DFT results

monticellite (CaMgSiO4) in Pnma, #62
functional: AMSET without the carriers' screening of phonons (r2SCAN's bands fitted to HSE06's, with spin-orbit coupling)
n-type carrier mobility at 600 K computed with AMSET: 12 cm²/Vs
n-type PF_max at 600 K calculated with AMSET: 1.4 μW/(cm K²)
n-type Seebeck coefficient S (10¹⁹ cm⁻³, 600 K, AMSET): -253 μV/K
maximum figure of merit zT under electron doping at 600 K using an assumed lattice thermal conductivity: 0.08
AMSET electron mobility along the second-best axis at 600 K: 13 cm²/Vs
inverse electron lifetime due to polar phonons in the impurity-free crystal at 600 K: 291.6 per ps

Mn2VO5 in C2/c, #15
functional: DFT-HSE06
HSE06 BTE mean free path Λ50 at 50% thermal conductivity accumulation at 300 K: 3.5 nm
four-phonon scattering fraction for heat-carrying phonons at 300 K (BTE, HSE06): 18.8 %